Computed values

When HgMo3Te6 (R3m, No. 160) is calculated with HSE06 hybrid DFT, the calculated min. direct gap is 1.35 eV and the calculated E_gap with SO coupling is 1.08 eV.

When Tc3Co (P63/mmc) is calculated with r2SCAN meta-GGA, the G-modulus is 158 GPa and the elastic modulus is 403 GPa.

We ran HSE06 hybrid DFT on GdTaO4 (C2/c, No. 15) and found that its calculated bandgap energy is 5.75 eV.

When Ba2ZrSnO6 (P4/mmm, No. 123) is calculated with the study of doping limits (r²SCAN, against HSE06's band edges), the p-type pinning energy relative to the VBM is 0.81 eV and the n-type Fermi-level pinning position below the conduction band edge is -0.63 eV.

We ran r2SCAN meta-GGA on the (01-12) surface of PbCoMnF6 (R3) and found that its surface energy is 0.47 J m-2.

When LiAgIn2S4 (I-4) is calculated with r2SCAN meta-GGA, the net magnetic moment μ is 0.00 μB/atom.

We ran DFT (PBEsol) on Re4CN (P-6m2, No. 187) and found that its net magnetic moment μ is 0.00 μB/atom.

We ran r2SCAN meta-GGA on Pd8Sn16H (Immm, No. 71) and found that its calculated bandgap energy is 0.00 eV.